Computed values

DFT (r2SCAN) predicts that the recoil ejection of ZnF from the surface of OH-bearing amorphous InGaZnO₄ in reconstructed form, with HF added at 3.4 per nm² (kick along the outward normal to the group ZnF as a whole with ligands that it shared with its neighbours, which has 3 Zn-O and 1 F-Zn bonds to the surface and whose Zn lies 1.29 Å below the highest atom, 1.16 nm² cell at 0 K) (remark: a learned potential made the glass) has a mean Bader charge of the Zn bonded to it (before the kick) of 1.36 e.